Calculated properties

r2SCAN+rVV10 predicts that a Hf atom (in Cl2HHfSe; bonded to 2 Cl and Se, and to 2 O of the surface) of the adsorbed product of the step O-HfCl3* + H2Se → O-HfCl2(SeH)* + HCl (earlier: HfCl4 binds at O-H and loses Cl as HCl) on α-cristobalite SiO₂(101) slab with single (Q3) silanols at a coverage of 4.9 nm⁻² (adsorption density 0.61 nm⁻²) (remark: the product may have lower forms) has a shortest bond length Hf-Cl of 2.32 Å, a longest bond length Hf-Cl of 2.36 Å, a bond length Hf-Se of 2.61 Å, a shortest bond length Hf-O (to the surface) of 1.93 Å, a longest bond length Hf-O (to the surface) of 2.34 Å and a height above the adsorbate-free surface's top heavy atom of 1.3 Å.
r2SCAN+rVV10 predicts that a Hf atom (bonded to 4 Cl, and to 2 O of the surface) of intact adsorbed HfCl4 on hydroxylated m-HfO₂(1̄11) slab with 2.3 singly coordinated and 2.3 bridge-bonded OH groups per nm² of surface (adsorption density 0.76 nm⁻²) (remark: partly dissociated, with a bond stretched by over 18%; at best metastable, as a reacted form is lower; a bond of the surface opens) has a shortest bond length Hf-Cl of 2.34 Å, a longest bond length Hf-Cl of 2.79 Å, a shortest bond length Hf-O (to the surface) of 2.01 Å, a longest bond length Hf-O (to the surface) of 2.21 Å and a height above the adsorbate-free surface's top heavy atom of 1.1 Å.
r2SCAN+rVV10 gives a Hf atom (in Cl3Hf; bonded to 3 Cl, and to 4 Mo of the surface) of the adsorbed product of the step HfCl4 → HfCl3* + Cl* on bare (110)-oriented molybdenum surface (adsorption density 0.89 nm⁻²) (remark: the product may have lower forms) a shortest bond length Hf-Cl of 2.34 Å, a longest bond length Hf-Cl of 2.43 Å, a shortest bond length Hf-Mo (to the surface) of 2.75 Å, a longest bond length Hf-Mo (to the surface) of 3.28 Å and a height above the adsorbate-free surface's top heavy atom of 2.4 Å.